Computed values

(2×1)-reconstructed silicon (100) surface with one fluorine atom bonded to each dimer atom, one impact of a neutral 50 eV Ar atom, incident along the surface normal, on a trajectory passing 1.28 Å from the F atom 1.5 Å above the top and 1.26 Å from the Si atom at the top, substrate at 0 K, depth measured down from the topmost host atom, negative above it by r2SCAN molecular dynamics (remark: one trajectory, not a mean) => depth of the incident particle at 0.8 fs -4.49 Å, depth of the incident particle at 5 fs -3.84 Å, depth of the incident particle at 9.2 fs -3.19 Å, depth of the incident particle at 13.5 fs -2.54 Å, depth of the incident particle at 18.1 fs -1.90 Å, depth of the incident particle at 22.9 fs -1.28 Å